Computed values

| Formula | Case | Functional | Mean Ni–S bond distance across the interface between added atoms and substrate [Å] | Mean Si–S bond distance across the interface between added atoms and substrate [Å] |
|---|---|---|---|---|
| S adatom on Si-terminated NiSi2(111) (fluorite structure), one per surface cell | slab cut with (Ni) as the second layer, 0.78 Å beneath the top one, surface area per cell 151 Å² | r2SCAN | 2.30 | 2.32 |